Computed values

Compound  Space group  Case  Method  Remark  Substitution energy [eV]
cubic perovskite MoBaO$_{3}$  Pm$\bar{3}$m, cubic  K$_{Ba}$, 1 in 8  PBEsol  doubtful  1.68
L10 manganese aluminum  -  Bi$_{Mn}$, 1 in 16  r2SCAN  -  3.46
CoRuVSi$_{3}$  R3m, rhombohedral  Pd$_{Ru}$, 1 in 4  r2SCAN+SOC  -  0.21
Al$_{3}$Cu$_{3}$NbTa  P4mm, tetragonal  Li$_{Cu}$ (next to 2 Al, 6 Cu, 2 Nb and 2 Ta), 1 in 12  PBEsol  -  0.65